HSE06 gives Ba2 Pb1 Sn3 Te6 [Cm, no. 8] (remark: doubtful: it includes the strain energy of another functional's geometry) an enthalpy of mixing ΔH_mix from the P3̄m1 end members BaPb₂Te₃ and BaSn₂Te₃ of 0.608 meV per atom.